Calculated properties

Q: What does PET-MAD-S 1.6+D3(BJ) (machine-learned potential) give for monoclinic GaAl5Sb3As3 in Pm, no. 6 (+1% uniaxial strain parallel to [001])?
A: The strain energy is 0.839 meV atom⁻¹ and the applied uniaxial stress (σ > 0 for tension) is 1.055 GPa.

Task: estimate the rigid-ion Morse (force field) result for hexagonal BaTiO3 (strained +6.75% in shear between [0001] and [1-100]).
Answer: strain energy 12.12 meV atom⁻¹ and shearing stress 4.322 GPa

Task: estimate the EAM (force field) result for monoclinic CoCu in C2/m, no. 12 (strained +2.25% in shear between [001] and [010]).
Answer: strain energy 1.012 meV atom⁻¹ and shearing stress 1.255 GPa

Task: estimate the PET-OMat-S (machine-learned potential) result for tetragonal InGa2N3 in I-4m2, no. 119 (+1% uniaxial strain parallel to [001]).
Answer: strain energy 0.589 meV atom⁻¹ and applied uniaxial stress (σ > 0 for tension) 1.439 GPa

Q: What does rigid-ion Morse (force field) give for rhombohedral MgZn4O5 in R3m, no. 160 (+4.5% (0001) biaxial strain, out-of-plane dimension fixed)?
A: The strain energy is 43.91 meV atom⁻¹ and the average in-plane stress (tensile positive) is 11.94 GPa.

Q: What does PET-OMat-S (machine-learned potential) give for rhombohedral VCoNiSi3 in R3m, no. 160 (+3.6% uniaxial strain parallel to [0001])?
A: The strain energy is 9.462 meV atom⁻¹ and the applied uniaxial stress (σ > 0 for tension) is 6.321 GPa.

Task: estimate the PET-OMAD-S (machine-learned potential) result for tetragonal Ta2NbWCo12 in I4/mmm, no. 139 (+1.6% biaxial strain parallel to (001)).
Answer: strain energy 6.942 meV atom⁻¹ and average in-plane stress (tensile positive) 6.070 GPa

Task: estimate the SevenNet-0 (machine-learned potential) result for rhombohedral Mg2SnSiO6 in R3, no. 146 (+1.5% biaxial strain parallel to (0001)).
Answer: strain energy 5.576 meV atom⁻¹ and average in-plane stress (tensile positive) 5.769 GPa

Q: What does PBE give for ZnInAlO4 in Imma (+2.25% shear strain between [100] and [001])?
A: The strain energy is 1.742 meV atom⁻¹ and the shearing stress is 2.156 GPa.

Task: estimate the vdW-DF-cx result for InP (-1.2% biaxial strain parallel to (110)).
Answer: strain energy 2.893 meV atom⁻¹ and average in-plane stress (tensile positive) -1.497 GPa

Task: estimate the GFN1-xTB (tight binding) result for Ga4AlAs5 in Imm2 (-2.25% uniaxial strain along [100]).
Answer: strain energy 3.029 meV atom⁻¹ and applied uniaxial stress (σ > 0 for tension) -1.902 GPa

Q: What does r2SCAN give for Sn3Si2 in Cm (-3% biaxial strain in the (001) plane, other dimensions held)?
A: The strain energy is 24.57 meV atom⁻¹ and the average in-plane stress (tensile positive) is -4.887 GPa.

Q: What does PW91 give for tetragonal Li2CdSiTe4 in I-4, no. 82 (strained +6.75% in shear between [100] and [001]) (remark: doubtful: it includes the strain energy of another functional's geometry)?
A: The strain energy is 7.160 meV atom⁻¹.

Q: What does Tersoff (force field) give for rhombohedral SiGe in R-3m, no. 166 (+2% biaxial strain parallel to (0001))?
A: The strain energy is 10.27 meV atom⁻¹ and the average in-plane stress (tensile positive) is 3.757 GPa.

Task: estimate the CHGNet 0.3.0 (machine-learned potential) result for trigonal Hf2TiN3 in P-3m1, no. 164 (-1.5% biaxial strain parallel to (0001)).
Answer: strain energy 3.362 meV atom⁻¹ and average in-plane stress (tensile positive) -3.036 GPa

Task: estimate the MACE-MPA-0 (machine-learned potential) result for perovskite-type LaRh3B (+0.75% uniaxial strain parallel to [001]).
Answer: strain energy 0.513 meV atom⁻¹ and applied uniaxial stress (σ > 0 for tension) 1.391 GPa